## amorphous InGaZnO_x (In/Ga/Zn molar ratio 3/1/1), In atom (bonded to 6 O; 3.92 Å from the defect) at an O vacancy holding one H (charge +1; as H on metal; the missing O was bonded to 2 In and 1 Ga; nearest metals Ga at 1.6 Å, In at 2.2 Å, In at 2.6 Å, In at 3.2 Å and In at 3.6 Å)
HSE06 on r2SCAN geometries results
remark: such values missed their lab check, which had only other elements; a learned potential made the glass; the sign means little, as η is near 1
quadrupole coupling C_Q of ¹¹⁵In: -173 MHz

## amorphous HfO<sub>2</sub> with 6.7×10¹⁴ OH/cm², reaction [C4H9S]* + HfCp2Me2 → Me* + [C4H9S]Hf(C5H5)2Me (HfCp2Me2 = bis(cyclopentadienyl)dimethylhafnium) at a full inhibitor layer of butanethiol (bound by BuSH + OH* → C4H9S* + H2O; 3.3 per nm²), 1.19 nm² periodic slab model
rev-vdW-DF2//r2SCAN+rVV10 results
remark: not checked against measurements; an unconfirmed saddle; one patch of a glass that a learned potential made
transition-state energy (relative to the separated reactants): 0.62 eV
activation barrier (from the adsorbed state): 1.23 eV

## cobalt at the coincidence-lattice interface between Ru(0001) and the N-terminated (000-1) face of wurtzite-structure AlN, most compressed Ru site, solute density 1/0.76 nm⁻², coincidence cell 4:3, twist 30°, ε(AlN) = 0.5%, 0.5%
r2SCAN meta-GGA results
remark: not checked against measurements; an idealized interface, with no sites tried inside the AlN
segregation energy from a substitutional site in bulk Ru (negative if bound): 0.08 eV

## glassy Si<sub>2</sub>N<sub>2</sub>O, one Ar atom, passing through a ring of 5 Si, 4 N and 1 O at one periodic cell's bottleneck, centred 1.82 Å from the nearest atom of the undisturbed structure, closest contact 2.37 Å between Ar of the gas and O of the glass
PBE0-D3(BJ) on r2SCAN+rVV10 geometries results
remark: not checked against measurements; a learned potential made the glass
barrier to permeation (highest point of the easiest path through the glass, relative to the free gas): 5.39 eV
barrier to diffusion (highest point of the easiest path through the glass, relative to the lowest site): 5.23 eV